Simulation summary

* titanium dioxide in P3₁21, N dopant on an O site, on 1 of 18 sublattice sites: SevenNet-l3i5 (machine-learned potential) substitution energy 4.81 eV
* strontium titanium tin oxide (Sr₂TiSnO₆) in I4/m, Ga dopant on a Sn site, on 1 of 4 sublattice sites: SevenNet-l3i5 (machine-learned potential) substitution energy 0.68 eV
* Fe₂AlO₄ spinel, Zn dopant on an Al site, on 1 of 4 sublattice sites: PBEsol (remark: doubtful) substitution energy 3.49 eV
* cobalt aluminum oxide (CoAlO₃) in R3̄, Ga dopant on an Al site, on 1 of 8 sublattice sites: PBEsol substitution energy 2.95 eV